DFT results

1. indium gallium oxide (amorphous, 1 In per 5 Ga), Ga atom (bonded to 4 O; 3.41 Å from the defect) at an O vacancy holding one H (charge +1; as H on metal; the missing O was bonded to 3 Ga; nearest metals Ga at 1.7 Å, Ga at 2.1 Å, Ga at 2.2 Å, Ga at 3.4 Å and Ga at 3.6 Å): r2SCAN (remark: such values missed their lab check; a learned potential made the glass; the structure isn't a minimum in HSE06) ⁷¹Ga C_Q 21.2 MHz, quadrupolar asymmetry parameter η$_Q$ 0.67
2. gallium zinc oxide (amorphous, 1 Ga per 2 Zn), O atom (of a hydroxyl; neighbours Zn at 2.05 Å (which has 4 O), Ga at 2.19 Å (5 O), Zn at 2.19 Å (5 O); H at 0.968 Å; 0.97 Å from the defect) at interstitial H (charge -1; as a hydroxyl; nearest metals Zn at 2.5 Å, Zn at 2.6 Å, Ga at 2.7 Å, Zn at 2.7 Å and Ga at 2.7 Å): HSE06 ΔSCF on r²SCAN geometries (remark: a learned potential made the glass; metals trap two of the electrons, and in HSE06 such forms are almost never as stable as charge +1; includes a lasting rearrangement of the glass; without the cell's charged background, about 0.2 eV higher per unit of positive charge) E$_B$(O 1s) − ⟨E$_B$(O 1s, defect-free film)⟩ 1.36 eV
3. reaction MoO2Br2(g) + 5 SiH2I2(g) → MoSi2(s) + SiBr2(g) + 2 SiO(g) + 5/2 H2(g) + 5 HI(g) + 5 I(g): ωB97M(2) with measured sublimation enthalpies and rev-vdW-DF2's formation energy of the solid (remark: the same calculation in ωB97M-V missed its lab check) Δ$_r$H(298 K) 12.74 eV
4. isolated Ru adatom at the B-type step (triangular microfacet) on Ag(111): RPBE (remark: the same calculation in r2SCAN+rVV10 missed its lab check on barriers; the adatom is metastable, as it's lower once it enters or rearranges the surface) migration barrier on the upper terrace, by hopping 0.019 eV, hopping activation energy along the base of the step 0.399 eV, step-edge crossing barrier for a downward hop, referenced to the adatom at the upper edge 0.575 eV, Ehrlich-Schwoebel (ES) barrier, hopping mechanism, as descent saddle minus terrace saddle 0.494 eV, step-down diffusion barrier via atomic exchange, relative to the upper-edge site 0.011 eV, ES barrier for descent by exchange, E$_{saddle}$(step) − E$_{saddle}$(terrace) -0.070 eV
5. surface-hydroxylated m-HfO$_2$(-111) (2.3 OH_t and 2.3 OH_br per nm²), O atom (in C6H15O3Ti; bonded to H and Ti, and to Hf of the surface) of the adsorbed product of the step O-Ti(OiPr)3* + H2O → O-Ti(OH)(OiPr)2* + iPrOH (earlier: Ti(OiPr)4 binds at O-H and loses OiPr as iPrOH), adsorbate coverage of 0.76 per nm²: r²SCAN ΔSCF on r²SCAN+rVV10 geometries (remark: not checked against measurements; the product may have lower forms) ΔBE(O 1s) vs. gas-phase H$_2$O (reference O bonded to 2 H) -2.67 eV, O 1s initial-state shift vs. O bound to 2 H in H$_2$O(g) 0.61 eV, final-state contribution to the O 1s core-level shift relative to O bonded to 2 H in gas-phase H$_2$O -3.28 eV
6. hydroxylated (111) surface of bixbyite-type In$_2$O$_3$ with a bridging OH coverage of 3.4 nm⁻², C atom (in C2H6InO; bonded to 3 H and In) of the adsorbed product of the step O-InMe2* + H2O2 → O-InMe(OMe)* + H2O (earlier: InMe3 binds at O-H and loses Me as CH4), adsorbate coverage of 0.56 per nm²: PBEsol ΔSCF on r²SCAN+rVV10 geometries (remark: its lab check passed, but had no case like this; the product may have lower forms) C 1s BE (vs. E$_{vac}$ of the adsorbate-free surface, one-point calibration to experiment) 288.83 eV
7. melt-quenched amorphous InGaZnO$_4$ (quench rate 3 K/ps), nearest metal to an H on metal at interstitial H (charge -1): LAK on r²SCAN geometries (remark: such values missed their lab check; a learned potential made the glass; some sites include a lasting rearrangement of the glass; most sites probably have a lower form) magnitude of the ⁷¹Ga quadrupole coupling constant C_Q, averaged over 7 sites where the metal is Ga 14.1 MHz, smallest magnitude of the ⁷¹Ga quadrupole coupling constant C_Q over 7 sites where the metal is Ga 7.0 MHz, ⁷¹Ga QCC magnitude (C_Q), max. of 7 sites where the metal is Ga 27.2 MHz, 1σ spread in the absolute ⁷¹Ga quadrupole coupling constant C_Q across 7 sites where the atom is Ga 7.2 MHz
8. wurtzite AlN (P6$_3$mc, no. 186), Li$_\text{Al}$–Ti$_\text{Al}$ complex, charge 0, spin 1/2, about Cs symmetry, nucleus: Li with 4 N at 1.94 to 2.34 Å, part of the defect, 2.34 Å from the atom with the most spin: HSE06 PAW-sphere p spin population of the atom 0.002 electrons
9. alpha-quartz SiO$_2$, Hf$_\text{Si}$–Na$_\text{i}$ complex, charge +1, atom: Na with 6 O at 2.23 to 2.48 Å and 2 Si at 2.81 to 2.87 Å, part of the defect: PBEsol ΔSCF on r²SCAN geometries (remark: such values missed their lab check, which had only other elements) Na 1s core-level binding energy shift relative to interstitial Na in charge state +1 -0.01 eV
10. an O vacancy in amorphous In-W oxide (In:W = 5:1), mean over sites: HSE06 (remark: a learned potential made the glass; probably too shallow; leaves out levels buried in the valence band, so may be too shallow) ε$_{def}$ − E$_{CBM}$ (occupied Kohn-Sham level), q = 0 -1.57 eV
11. vacant Al site close to the coherent, pseudomorphic Al$_{0.5}$Ga$_{0.5}$N/GaN(0001) interface, 6.0 Å into the Al$_{0.5}$Ga$_{0.5}$N from interface 2, the N-face (000-1) of GaN against Al$_{0.5}$Ga$_{0.5}$N, site bonded to 4 N: HSE06 (remark: one site in one model; the defect moves or rebonds away from this site; this method missed its lab check) isotropic hyperfine coupling constant A$_{iso}$ of the 14N nucleus with the most spin density, charge state +2 53.4 MHz
12. wurtzite GaN (P6$_3$mc, no. 186), Ge$_\text{Ga}$–Li$_\text{Ga}$ complex, net magnetization 1 μB (q = 0), 0 μB (q = -1): HISS (remark: from an extrapolated curve; such barriers missed their lab check, and real ones can be far lower) classical barrier for hole capture at charge state -1 (configuration-coordinate diagram) 0.06 eV
13. surface reaction SiH$_2$OH_ads → SiHOH_ads + H_ads on single-crystal Ru(10-11): harmonic transition-state theory on rev-vdW-DF2 (remark: this method missed its lab check on barriers) lg(k$_{fwd}$/s⁻¹) at 200 °C 12.8, lg(k$_{fwd}$/s⁻¹) at 300 °C 12.8, lg(k$_{fwd}$/s⁻¹) at 400 °C 12.8, log10 of the reverse rate constant in s⁻¹ at 300 °C, per site at unit coverages 9.9
14. N dangling bond (two Si back-bonds) carrying added H in the interface region of Si$_3$N$_4$ on polar GaN, depth 5.3 Å in a-Si$_3$N$_4$ from interface 1 with the Ga face (0001) of GaN: HISS (remark: one site in one model; a lower structure may be missing; not checked against measurements) ΔE$_{rxn}$ for passivation at E$_F$ = (E$_C$ + E$_V$)/2 of GaN (molecular H$_2$ reservoir, negative = exothermic) -2.09 eV
15. elementary step HF* → F* + H* on the Al-terminated Al$_3$Ti(110) surface bearing 15.0 pre-adsorbed F per nm², A = 1.4 nm²: r²SCAN+rVV10//rev-vdW-DF2 (remark: not checked against measurements; the surface itself rearranges; the layer rearranges into a lower form than its reference; the layer rearranges into a higher form than its reference, and a lower one may exist; an adsorbed state may be short-lived; the layer has a lower arrangement that the search missed; may include a further rebuilding of the surface) reaction energy at infinite separation of the adsorbed species -1.81 eV
16. clean AlN(11-20), neutral Sn atom on Al's site, 1.07 nm² cell: RPBE//r²SCAN+rVV10 (remark: r2SCAN+rVV10 missed its lab check; the reference has a trapped carrier, so it depends on that one's depth) energy change on moving the atom from the fifth atomic layer to the outermost layer, negative if favourable -3.12 eV, segregation energy from the fifth atomic layer to the second atomic layer (negative if favourable) -0.71 eV, fifth-to-third-layer segregation energy, negative if favourable -0.54 eV, segregation energy from the fifth atomic layer to the fourth atomic layer (negative if favourable) -0.13 eV
17. (01-12) face of α-AlF$_3$ after addition of one AlF$_3$ formula unit, ligand transfer F* + B(CH3)3 → CH3* + BF(CH3)2, which hands CH3 to the added Al atom (originally bonded to 5 F), cell area 1.92 nm²: rev-vdW-DF2//r²SCAN+rVV10 (remark: not checked against measurements) E$_{ads}$ before reaction (negative = bound) -0.54 eV, energy of reaction from the isolated reactants to the adsorbed products, without desorption -0.09 eV, ΔE (separated reactants → separated products, most stable surface structure found) 0.15 eV
18. Pd substituted for one Ta atom 0.9 Å beneath the N-terminated (10-11) surface of ε-TaN: r²SCAN+rVV10 on rescaled rev-vdW-DF2 geometries (remark: the same calculation in rev-vdW-DF2 missed its lab check on pure metals; a host atom moved far off its site) Pd-for-Ta substitution energy vs. solid palladium and tantalum 2.17 eV, segregation energy relative to the equivalent site 3.3 Å below the surface (negative if this site is favored) -1.67 eV
19. 4H-SiC, Cl$_\text{C}$–Ti$_\text{Si}$ complex, 4H polytype, charge -1, spin 1, on the quasi-cubic site of C and the quasi-cubic site of Si, about Cs symmetry, nucleus: Si with 4 C at 1.82 to 1.94 Å, 2.69 Å from the atom with the most spin, mean of 2 alike: PBEsol on HSE06 geometries site spin magnetisation (Voronoi-cell integration) 0.049 electrons
20. SiH$_2$I$_2$* dissociation into SiHI$_2$* and H* on Si-terminated Mo$_3$Si(110) with 8.9 preadsorbed Cl atoms per nm², A = 1.35 nm²: RPBE//rev-vdW-DF2 (remark: the barrier may be too high, as the path starts above the reactants' lowest state; the surface itself rearranges; the layer rearranges into a higher form than its reference, and a lower one may exist) apparent activation energy relative to the gas-phase reactant 4.08 eV
21. the aqueous cleavage of the Si-N bond of SiF3-N(SiH3)2 (a cluster model of silicon nitride) by NH2O⁻, 3 further explicit waters, etchant at 1 mol/L, associative path: r²SCAN-D4/SMD//B3LYP-D4 (remark: this method missed its lab check; ωB97M-V's Si-N barriers are far below those from measured etch rates) free energy of activation ΔG$_{act}$ (25 °C, max. rise from reactants or any prior minimum) 41.4 kJ/mol, base-10 logarithm of the per-bond Eyring rate in s⁻¹ at 25 °C and an etchant concentration of 1 mol L⁻¹ 5.5
22. penetration of atomic oxygen into the silicon-terminated (021) surface of ZrSi$_2$, unit-cell axes c < a < b, O (1.6 nm⁻²), minimum-energy surface site to minimum-energy site at most 2.58 Å deep: RPBE + harmonic transition-state theory on rescaled rev-vdW-DF2 geometries and vibrations (remark: not checked against measurements; a lower route may have been missed) log₁₀[k(200 °C)/s⁻¹] -16.7, log₁₀[k(300 °C)/s⁻¹] -11.5, log₁₀[k(400 °C)/s⁻¹] -7.8
23. H/InN(000-1), reaction CH3(g) + H* → CH4(g) (abstraction by a radical) at a surface N atom, 3/4 ML H, 1.30 nm² supercell: r²SCAN+rVV10 (remark: this method missed its lab check on barriers) activation barrier relative to the adsorbed state 0.45 eV, energy of the transition state above the separated reactants 0.23 eV, E$_b$,rev referenced to the adsorbed products 0.41 eV
24. wurtzite GaN with Zn on 8.33% of the cation sites and Si on 8.33% of the cation sites, (0001) film at -2% biaxial strain, one quasi-random Ga40Zn4Si4N48 cell, lowest unconstrained path found for polarization reversal in 48 formula units: HSE06 on r²SCAN+rVV10 geometries (remark: not checked against measurements) ferroelectric switching barrier 107.6 meV per formula unit
25. gas-phase dissociation Co(EtCp)(OH) → Co(EtCp) + OH: r²SCAN-D4//ωB97X-D3(BJ) (remark: not checked against measurements) bond cleavage energy at 0 K 4.28 eV
26. HfZrO4 (Pc), W on Hf's site next to interstitial H, polar orthorhombic phase, Hf and Zr in alternate (001) planes, charge +1, C1 symmetry: RPBE at r²SCAN's lattice d(H–O) at the defect 0.981 Å, d(H···O) from the defect H to the closest acceptor it faces 1.996 Å
27. intermetallic RuAl (Pm-3m, no. 221), pair of carbon and oxygen interstitials, structure type: CsCl, supercell size: 108 sites: r2SCAN (remark: not checked against measurements) binding energy of the lowest-energy configuration found (positive = attractive) -0.011 eV
28. pristine Ta(110), Cl atom (bonded to 3 Ta of the surface; one of 2 alike) of the adsorbed product of the step WCl4* → WCl3* + Cl* (earlier: WCl5 dissociates at its bond to Cl), adsorbate coverage of 0.81 per nm²: PBEsol ΔSCF on r²SCAN+rVV10 geometries (remark: its lab check passed, but had no case like this; the product may have lower forms) Cl 2p3/2 core-level binding energy relative to E$_F$ (calibrated against one experimental peak) 199.74 eV
29. NH$_3$-assisted hydrolysis of the Ge–Ge bond in the germanium cluster model Ge(OH)$_3$-GeH$_3$ in aqueous solution, explicit solvation by 3 further H2O, 1 mol dm⁻³ etchant, by an associative mechanism: ωB97M-V/SMD//B3LYP-D4 (remark: this method missed its lab check; ωB97M-V's barriers for Ge and SiGe are far above those from measured etch rates) free energy of activation ΔG$_{act}$ (25 °C, max. rise from reactants or any prior minimum) 112.0 kJ/mol, base-10 logarithm of the per-bond Eyring rate in s⁻¹ at 25 °C and an etchant concentration of 1 mol L⁻¹ -6.8, common logarithm of the per-bond second-order rate constant k$_2$ in L mol⁻¹ s⁻¹ (Eyring theory, 25 °C, infinite dilution) -6.8
30. single C atom on suspended graphene containing a Stone–Wales defect, position: landing site: r²SCAN+rVV10 (remark: bonds of the sheet break open) distance from the centre plane of the sheet 1.31 Å, C Bader charge -0.12 e, atomic magnetic moment of C, integrated over the PAW sphere 0.12 μB, shortest distance from the guest C to the sheet's C 1.39 Å, maximum displacement d$_{max}$ of any atom in the sheet 0.97 Å, total spin magnetic moment 0.00 μB
31. unsupported (110) slab of rutile TiO$_2$ (space group P42/mnm) containing 6 cation layers, 2×1 lateral cell (38 Å²), no adsorbates, 1 substitutional Al at Ti sites and 1 H_i, dopants in the film centre: one-shot HSE06 on r²SCAN+rVV10 orbitals and geometries (remark: not checked against measurements; the k-mesh can miss a band edge) ionisation energy on the higher-vacuum-level side 8.41 eV, ionisation energy I measured to the lower of the slab's two vacuum levels 8.21 eV
32. SiH$_4$* dissociation into SiH$_3$* and H* on Si-terminated CoSi$_2$(111) with 9.9 preadsorbed Cl atoms per nm², A = 1.12 nm²: r²SCAN+rVV10//rev-vdW-DF2 (remark: the same calculation in rev-vdW-DF2 missed its lab check on clean surfaces' barriers; the surface itself rearranges; the layer has a lower arrangement that the search missed; the layer rearranges into a higher form than its reference, and a lower one may exist; may include a further rebuilding of the surface) activation energy from the adsorbed reactant 2.00 eV